Computed values

amorphous InGaZnO4 of low density (4.75 g/cm³), Zn atom (bonded to 5 O; 2.93 Å from the defect) at interstitial H (charge -1; as H on metal; nearest metals Ga at 1.6 Å, In at 2.9 Å, Zn at 2.9 Å, In at 3.1 Å and Zn at 3.1 Å) by HSE06 on r²SCAN geometries (remark: such values missed their lab check; a learned potential made the glass; the structure isn't a minimum in HSE06; usually not the lowest form at this charge; includes a lasting rearrangement of the glass) -> electric quadrupole interaction constant C_Q(⁶⁷Zn) 17.0 MHz